Simulation summary

formula & theory & remark & result \\
\hline
gas-phase reaction SbH3 → SbH + H2 & CCSD(T)//PBE0-D3(BJ) & not checked against measurements & enthalpy of reaction at 298 K 99.1 kJ mol⁻¹ \\
the gas-phase ligand exchange SnCl4 + SiH2Cl2 → SnHCl3 + SiHCl3 & PW6B95-D3(BJ)//ωB97X-D3(BJ) & not checked against measurements & ΔH_rxn at 298 K -24.1 kJ mol⁻¹ \\
gas-phase abstraction from RuCl4 by SiCl3 to form RuCl3 and SiCl4 & CCSD(T)//ωB97X-D3(BJ) & the same calculation in ωB97M-V missed its lab check on transition metals' reaction enthalpies; a ground state's spin is unsure & ΔH_rxn at 298 K -229.4 kJ mol⁻¹ \\
gas-phase reaction Zn(NEtMe)2 + H2O → Zn(NEtMe)(OH) + HNEtMe & ωB97M(2)//PBE0-D3(BJ) & not checked against measurements & enthalpy of reaction at 298 K -20.1 kJ mol⁻¹ \\